| Compound | System | Functional | Remark | Common logarithm of the defect's diffusion coefficient in cm² s⁻¹, charge state +2, 100 °C | Common logarithm of the defect's diffusion coefficient in cm² s⁻¹, charge state +2, 200 °C | Common logarithm of the defect's diffusion coefficient in cm² s⁻¹, charge state +2, 300 °C | Common logarithm of the defect's diffusion coefficient in cm² s⁻¹, charge state +2, 400 °C |
|---|---|---|---|---|---|---|---|
| oxygen vacancy in amorphous InGaZnO4 | 168-atom model no. 7 | DD-PBE0 + transition-state theory with r²SCAN prefactors | a learned potential made the glass; not checked against measurements; corrected for the glass's own relaxation | -21.2 | -16.8 | -14.0 | -12.0 |